{"compound": "orthorhombic Al6Re", "space_group": "Cmcm", "system": "Re vacancy", "method": "RPBE", "remark": "the same calculation in r2SCAN missed its lab check on diffusion in compounds; a lower path may exist; may not be converged with the cell's size", "migration energy along a [eV]": 4.00, "sum of defect formation energy and migration barrier along a, stoichiometric crystal at 300 °C [eV]": 5.06, "migration energy along the b axis [eV]": 4.00, "activation energy for diffusion along b (formation + migration), stoichiometric crystal at 300 °C [eV]": 5.06, "c-axis migration barrier [eV]": 4.15, "Ea of diffusion along [001], formation energy included, stoichiometric material at 300 °C [eV]": 5.21}
{"compound": "clean (111) facet of Cu", "system": "reaction [C4H10O3P]* + Ru(dmbd)(CO)3 → [C4H10O3P]Ru(dmbd)(CO)2* + CO (Ru(dmbd)(CO)3 = tricarbonyl(2,3-dimethylbutadiene)ruthenium) at a full inhibitor layer of butylphosphonic acid (bound by BuPO3H2 → PC4H10O3* + ½ H2; 5.4 per nm²), less one molecule per cell,, cell footprint 1.48 nm², gas pressure set to 10 Pa", "method": "transition-state theory on optB88-vdW//r²SCAN+rVV10", "remark": "not checked against measurements; from a constrained structure, not a true saddle; the final products' energy is unknown; the reference layer relaxed to a lower form; with estimated vibrations", "log₁₀ of the net reaction rate per surface site (s⁻¹) at 150 °C, side reactions ignored": -36.3, "log₁₀ of the net reaction rate per surface site (s⁻¹) at 250 °C, side reactions ignored": -30.0, "log₁₀ of the net reaction rate per surface site (s⁻¹) at 350 °C, side reactions ignored": -25.8}